DFT results

r2SCAN+rVV10//rev-vdW-DF2 run on CH3CHNHCH3(ads) → CH3CNHCH3(ads) + H(ads) on the Ru(10-15) surface (remark: not checked against measurements) finished: Δ_rE for separately adsorbed species = -0.14 eV
rev-vdW-DF2//r2SCAN+rVV10 run on bare Mo(110), reaction [C4H9S]* + InMe3 → Me* + [C4H9S]InMe2 (InMe3 = trimethylindium) at a full inhibitor layer of butanethiol (bound by BuSH → C4H9S* + ½ H2; 5.9 per nm²), 1.54 nm² cell (remark: not checked against measurements; other bonds change too) finished: energy of the adsorbed products relative to the separated reactants = 1.48 eV, overall energy change of reaction from isolated reactants to isolated products = 1.97 eV